Computed values

We ran r2SCAN meta-GGA on Rh2CaO4 [Fd-3m] and found that its average Ca vibrational frequency ωav is 231 1/cm, its average Rh vibrational frequency ωav is 248 1/cm and its average O vibrational frequency ωav is 472 1/cm.
When MgCdO2 [Cm] is calculated with r2SCAN meta-GGA, the nearest-neighbour Mg–O distance is 1.96 Å and the nearest-neighbour Cd–O distance is 2.18 Å.
When PdRuZr2Sb2 [I-42d] (at 600 K) is calculated with r2SCAN meta-GGA, the lattice thermal conductivity along the a axis is 6.5 W/m-K, the lattice contribution to the b-axis thermal conductivity is 6.5 W/m-K and the lattice thermal conductivity along [001] is 6.4 W/m-K.
We ran r2SCAN meta-GGA on AuSrO2 [C2/m] and found that its rms atomic displacement of strontium per Cartesian direction at 298 K is 0.096 Å, its rms atomic displacement of gold per Cartesian direction at 298 K is 0.087 Å and its rms atomic displacement of oxygen per Cartesian direction at 298 K is 0.097 Å.